[r2SCAN+rVV10 with HSE06 band edges] HgBeTe2 (I-42d), V_Te: E(2+/0) - E_VBM = 0.34 eV, E_CBM - E(2+/0) = 1.57 eV, E(0/2-) - E_VBM = 0.89 eV, E_CBM - E(0/2-) = 1.02 eV